Calculated properties

At the PBE level, HfZrSi2O8 (space group I-4m2, No. 119) (-0.8% equibiaxial strain in (001)) shows an elastic strain energy of 1.570 meV atom⁻¹ and an average in-plane stress (tensile positive) of -2.935 GPa.
At the PBE level, RuCo2NiSi8 (space group C2/m, No. 12) (-1% equibiaxial strain in (010)) shows an elastic strain energy of 2.128 meV atom⁻¹ and an average in-plane stress (tensile positive) of -2.599 GPa.
According to vdW-DF-cx, hexagonal InN (uniaxial strain ε = -1.5% along [0001]) has an elastic strain energy of 1.634 meV atom⁻¹ and an axial stress under uniaxial loading (tensile positive) of -2.125 GPa.
According to PET-OMat-S (machine-learned potential), CoAl2O4 (space group Fd-3m) (-2.4% uniaxial strain along [110]) has an elastic strain energy of 4.196 meV atom⁻¹ and an axial stress under uniaxial loading (tensile positive) of -5.980 GPa.
According to PBEsol, InAlS3 (space group P63/mmc, No. 194) (uniaxial strain ε = +1% along [11-20]) has an elastic strain energy of 0.367 meV atom⁻¹ and an axial stress under uniaxial loading (tensile positive) of 0.586 GPa.
According to PBE, GaB5P6 (space group Cm, No. 8) (+1.5% equibiaxial strain in (001)) has an elastic strain energy of 6.546 meV atom⁻¹ and an average in-plane stress (tensile positive) of 5.308 GPa.
According to CHGNet 0.3.0 (machine-learned potential), ordered Si0.5Ge2.5N4 (space group Pm, No. 6) (+2.4% equibiaxial strain in (001)) has an elastic strain energy of 9.283 meV atom⁻¹ and an average in-plane stress (tensile positive) of 4.997 GPa.
At the PET-OMat-S (machine-learned potential) level, CoAgCu2 (space group Pmm2, No. 25) (+1.6% strain along [001], no Poisson relaxation) shows an elastic strain energy of 1.619 meV atom⁻¹ and an axial stress under uniaxial loading (tensile positive) of 2.419 GPa.
At the SevenNet-l3i5 (machine-learned potential) level, MnFe2Co8Ni (space group Cmm2) (-3.6% biaxial strain in the (001) plane) shows an elastic strain energy of 12.42 meV atom⁻¹ and an average in-plane stress (tensile positive) of -5.332 GPa.
According to optB86b-vdW, a 2D sheet of MoSe2 (+2% in-plane uniaxial strain perpendicular to the shortest lattice vector) has an elastic strain energy of 4.047 meV atom⁻¹ and a 2D uniaxial stress σ (positive in tension) of 2.075 N/m.
At the PET-OMAD-S (machine-learned potential) level, Na3As-type Na3Sb (-1.5% equibiaxial strain in (0001)) shows an elastic strain energy of 2.348 meV atom⁻¹ and an average in-plane stress (tensile positive) of -0.903 GPa.
According to Stillinger-Weber (force field), CdZnSe2 (space group P-4m2) (+3% biaxial strain in the (001) plane, other dimensions held) has an elastic strain energy of 19.24 meV atom⁻¹ and an average in-plane stress (tensile positive) of 3.888 GPa.
At the PET-OMAD-S (machine-learned potential) level, Li2PtF6 (space group P42/mnm, No. 136) (+3% equibiaxial strain in (001)) shows an elastic strain energy of 5.642 meV atom⁻¹ and an average in-plane stress (tensile positive) of 2.607 GPa.
According to MACE-MPA-0 (machine-learned potential), AgCu2Ga (space group P4/mmm, No. 123) (+2% equibiaxial strain in (001)) (remark: doubtful: it relaxed to a cell whose proportions differ from the given one's by over 8%) has an elastic strain energy of 1.734 meV atom⁻¹ and an average in-plane stress (tensile positive) of 1.030 GPa.
At the r²SCAN level, BaCaTi2O6 (space group P4/mmm) (+3% biaxial strain in the (110) plane) shows an elastic strain energy of 23.50 meV atom⁻¹ and an average in-plane stress (tensile positive) of 10.17 GPa.
According to r²SCAN+D4, Te-I (+1.5% shear, axes [1-100] and [11-20]) has an elastic strain energy of 0.266 meV atom⁻¹ and a shear stress σ_s of 0.165 GPa.
According to SevenNet-0 (machine-learned potential), Ga2AsBi (space group P3m1, No. 156) (uniaxial strain ε = +2% along [1-100]) has an elastic strain energy of 1.283 meV atom⁻¹ and an axial stress under uniaxial loading (tensile positive) of 0.741 GPa.
According to EAM (force field), Fe7Ni (space group P-6m2, No. 187) (-3% strain along [0001], no Poisson relaxation) has an elastic strain energy of 3.981 meV atom⁻¹ and an axial stress under uniaxial loading (tensile positive) of -4.518 GPa.
According to PBEsol, TaP (space group I41md, No. 109) (uniaxial strain ε = -1.6% along [100]) has an elastic strain energy of 3.356 meV atom⁻¹ and an axial stress under uniaxial loading (tensile positive) of -4.408 GPa.
According to PET-OMat-S (machine-learned potential), HfTa5C6 (space group P-3m1, No. 164) (uniaxial strain ε = +1.2% along [0001]) has an elastic strain energy of 2.052 meV atom⁻¹ and an axial stress under uniaxial loading (tensile positive) of 4.695 GPa.
At the PBE level, ordered InP0.5As0.5 (space group R3m, No. 160) (+2.4% equibiaxial strain in (0001)) shows an elastic strain energy of 10.85 meV atom⁻¹ and an average in-plane stress (tensile positive) of 2.508 GPa.
According to PET-MAD-S 1.6 (machine-learned potential), ordered NbW0.5Mo0.5 (space group Cmm2, No. 35) (uniaxial strain ε = +1.6% along [100]) has an elastic strain energy of 2.571 meV atom⁻¹ and an axial stress under uniaxial loading (tensile positive) of 3.034 GPa.
At the MACE-MPA-0 (machine-learned potential) level, MgZn3S3Te (space group P3m1, No. 156) (uniaxial strain ε = -1.5% along [11-20]) shows an elastic strain energy of 0.968 meV atom⁻¹ and an axial stress under uniaxial loading (tensile positive) of -0.896 GPa.
According to MACE-MPA-0 (machine-learned potential), Rh2Cu (space group I4/mcm, No. 140) (+1% equibiaxial strain in (100)) has an elastic strain energy of 0.125 meV atom⁻¹ and an average in-plane stress (tensile positive) of 0.034 GPa.
According to revPBE+D3(BJ), Mg3ZnO4 (space group P4/mmm) (-4.5% uniaxial strain along [001]) has an elastic strain energy of 21.06 meV atom⁻¹ and an axial stress under uniaxial loading (tensile positive) of -16.56 GPa.
At the MACE-MPA-0 (machine-learned potential) level, BaSrZr2O6 (space group Pmm2) (-1.5% uniaxial strain along [010]) shows an elastic strain energy of 2.674 meV atom⁻¹ and an axial stress under uniaxial loading (tensile positive) of -3.763 GPa.
At the PBE+D3(BJ) level, cubic perovskite LaAlO3 (+0.5% equibiaxial strain in (001)) shows an elastic strain energy of 0.591 meV atom⁻¹ and an average in-plane stress (tensile positive) of 1.888 GPa.
According to PET-MAD-S 1.6 (machine-learned potential), Nb6BiSb (space group Pm-3, No. 200) (+3% shear, axes [001] and [110]) has an elastic strain energy of 3.721 meV atom⁻¹ and a shear stress σ_s of 2.120 GPa.
According to SevenNet-l3i5 (machine-learned potential), MgHfTa2O8 (space group C2, No. 5) (uniaxial strain ε = +0.5% along [001]) has an elastic strain energy of 0.253 meV atom⁻¹ and an axial stress under uniaxial loading (tensile positive) of 1.369 GPa.
According to PBEsol, Mo2N (space group I41/amd) (-1.5% biaxial strain in the (001) plane, other dimensions held) (remark: doubtful) has an elastic strain energy of 14.08 meV atom⁻¹.
At the MACE-MPA-0+D3(BJ) (machine-learned potential) level, WMo3Se3S3Te2 (space group Pm, No. 6) (+1.5% equibiaxial strain in (001)) shows an elastic strain energy of 5.566 meV atom⁻¹ and an average in-plane stress (tensile positive) of 2.805 GPa.
According to EAM (force field), W2Al (space group P42/mnm) (+1% biaxial strain in the (110) plane) has an elastic strain energy of 4.311 meV atom⁻¹ and an average in-plane stress (tensile positive) of 4.163 GPa.